DFT results

Crystal & Space group & Case & Theory & Remark & Ionization energy [eV] \\
\hline
Al₂PSb(110) surface & I-42d & 10.3 Å film & r2SCAN+D3(BJ) & - & 5.47 \\
SrRu2O6 & P-31m & (10-11) surface, 6.8 Å film & DFT-PBEsol & - & 4.67 \\
BiF2Cl & - & (001) film, about 14 Å thick (on the ordered crystal's own axes), with H for the outermost F & DFT-PBEsol & - & 5.81 \\
Pt₂SSe₃ & - & sheet & WC & doubtful & 5.90 \\